compound & symmetry & case & theory & remark & highest phonon wavenumber at q = 0 (without LO–TO splitting) [cm⁻¹] \\
\hline
ZrNbC2 & R3m & - & r²SCAN & without LO-TO splitting & 668 \\
Mo$_{2}$AlNi & Cmmm, no. 65 & - & GGA-PBEsol & without LO-TO splitting & 389 \\
ZrNi$_{2}$Si$_{2}$ & I4/mmm, no. 139 & -1.5% biaxial strain in the (110) plane & r²SCAN & without LO-TO splitting & 512 \\
YZrZnCd & I4/mmm & - & HSE12s & without LO-TO splitting & 188 \\